Computed values

* Ca5MgS6 (C2/m, #12): DFT-r2SCAN formation energy -2.33 eV/atom
* BaAuZn2Sn (I4mm, #107): vdW-DF-C09 formation energy -0.44 eV/atom
* In4GaAl3As8 (P-4m2, #115): DFT-r2SCAN formation energy -0.47 eV/atom
* Sr6ZrO8 (Fm-3m): DFT-PBEsol formation energy -3.01 eV/atom
* Te2SeSO8 (Cm): DFT-r2SCAN formation energy -0.98 eV/atom
* In2AlAs2Sb (I-4m2, #119): r²SCAN+D3(BJ) formation energy -0.34 eV/atom
* Ge6S5Te (C2/m): DFT-PBEsol formation energy -0.22 eV/atom
* Cs2CaCd2Se4 (C2/m): BLYP (remark: doubtful: it includes the strain energy of another functional's geometry) formation energy -1.19 eV/atom